First-principles data

With PBE, we obtain for Mg₃SSe₂ (No. 119) a formation energy from the elements of -1.30 eV atom⁻¹. Calculations on HfAl₂SrO₆ (No. 123) with MACE-MPA-0 (machine-learned potential) yield an elastic tensor component C44 of 110.7 GPa, a Poisson's ratio (Voigt–Reuss–Hill average) of 0.256, an isotropic aggregate VP of 6.981 km s⁻¹, a transverse elastic wave velocity in the polycrystal of 3.999 km s⁻¹ and a Debye temperature from elastic constants of 608.1 K. With LAK, we obtain for MnSe (No. 194) a net magnetic moment μ of 0.00 Bohr magnetons per atom. With GW (G0W0 from PBEsol), we obtain for cubic AlF₃ (-0.75% isotropic strain within the (111) plane) a theoretical direct band gap of 13.40 eV. Experimentally, unstrained AlF3 (R-3c) has a band gap of 11.0 eV (approximate value). Calculations on B₂NSb (No. 187) with optB88-vdW yield a formation energy from the elements of 1.51 eV atom⁻¹. With PBE+D3(BJ), we obtain for MoWS₄ (No. 31) a formation energy from the elements of -0.79 eV atom⁻¹. With CHGNet 0.3.0 (machine-learned potential), we obtain for SnPbCs₂Br₆ (No. 123) a volume of 42.7 Å3/atom. Calculations on alpha-quartz BeF₂ (No. 152) (strained +2.25% in shear between [112̄0] and [0001]) with PBE yield a min. optical phonon freq. at Γ (imag. as negative) of 74.30 1/cm, a ⟨ε∞⟩ of 1.774 and a polarization-averaged long-wavelength refractive index of 1.332. As measured, unstrained BeF2 (amorphous) has a refractive index of 1.275 (at 589 nm).